Simulation summary

Within HSE06, Mg substituting for Sc in ReO3-type scandium fluoride (remark: further charges may be stable) is found to have a trap level E_t − E_v (−/0) of 0.98 eV and a trap depth E_c − E_t (−/0) of 7.82 eV.
Within r2SCAN, the (101̄1) surface plane of D019 MoRh₃ (2 Rh termination above MoRh) is found to have a surface formation energy of 2.90 J m⁻².
The (011̄2) surface plane of BaCa₂V₂O₈ (space group No. 148) (O termination above Ca, O and V, from the bulk band edges) was studied in r2SCAN, where its IP equals 6.66 eV.
Within r2SCAN, a random substitutional alloy of Ba₂LaRu₀.₂₅Bi₀.₇₅O₆ (space group No. 2) is found to have an atomic volume of 16.7 Å³/atom.
Within r2SCAN+rVV10 with HSE06 band edges, Sb vacancy in SbAsTeSe2 (space group R3m) (in the growth that favours it most) is found to have an E_f(q = +1, E_F = E_VBM) of 1.18 eV, an E_f(q = 0, E_F = E_VBM) of 0.55 eV, an E_f(q = -1, E_F = E_VBM) of 0.55 eV, an E_f(q = -2, E_F = E_VBM) of 0.55 eV and an E_f(q = -3, E_F = E_VBM) of 0.56 eV.
P on N's site in w-BN (space group P63mc) was studied in HSE06, where its trap level E_t − E_v (0/+) equals 0.30 eV and its trap depth E_c − E_t (0/+) equals 6.23 eV.
Within r2SCAN, the (011) surface plane of Tm₆Ni₂Ga (space group No. 71) (a half layer of Ga termination above Tm) is found to have a mean of the two principal surface stresses (tension positive) of 0.8 N/m.
Within r2SCAN, electron self-trapping in scandium carbodiimide (Sc₂(CN₂)₃) (space group No. 167) is found to have a polaron self-trapping energy of 0.16 eV, a level position below the CBM of 0.96 eV and a lattice deformation energy of 0.80 eV.
The (110) surface plane of Y₂MgSi₂ (space group No. 127) (Y termination above Si) was studied in r2SCAN, where its WF equals 2.68 eV.
Within r2SCAN+rVV10 with HSE06 band edges, Mg on Cu's site in AgCuAl2Te4 (space group I-4) (in the growth that favours it most) is found to have an E_f(q = +1, E_F = E_VBM) of -0.37 eV and an E_f(q = -1, E_F = E_VBM) of 3.43 eV.
Within r2SCAN with HSE06 band edges, Fe substituting for Sr in SrSiN₂ (space group No. 14) (in the growth that favours it most) is found to have an E_f(q = -4, E_F = E_VBM) of 17.03 eV.
A Sr vacancy defect in Sr₂BN₂F (space group No. 62) (site 4c at 0.18 0.25 0.52, in the growth that favours it most) was studied in r2SCAN with HSE06 band edges (remark: further charges may be stable), where its E_f(q = +2, E_F = E_VBM) equals 5.52 eV, its E_f(q = -1, E_F = E_VBM) equals 5.70 eV and its E_f(q = -2, E_F = E_VBM) equals 6.96 eV.